Computed values

crystal, symmetry, case, method, N(E) within ~0.2 eV of E_F [states/eV per atom], strain energy [meV per atom], ⟨σ_∥⟩ (tension positive) [GPa]
Au3AsTe4, No. 121, "+2.25% biaxial strain in (001), no Poisson relaxation", r²SCAN, 0.468, 11.30, 2.441